{"compound": "alpha-MoO3", "space_group": "Pnma", "system": "interstitial P atom", "method": "HSE06", "remark": "this charge state isn't settled", "nearest-neighbour distance dNN of P (neighbour: O), charge -3 [Å]": 1.55}